Calculated properties

r²SCAN ΔSCF run on a-InGaZnO (In:Ga:Zn = 5:1:6), O atom (neighbours In at 2.16 Å (which has 5 O), In at 2.16 Å (5 O), In at 2.26 Å (5 O), In at 2.27 Å (6 O); 2.71 Å from the defect) at an O vacancy (charge +2; the missing O was bonded to 3 In; nearest metals In at 2.1 Å, In at 2.3 Å, In at 2.4 Å, In at 3.0 Å and In at 3.2 Å) (remark: not checked against measurements; a learned potential made the glass; without the cell's charged background, about 0.2 eV higher per unit of positive charge) finished: O 1s core-level binding energy shift relative to the O average in the defect-free film = 0.28 eV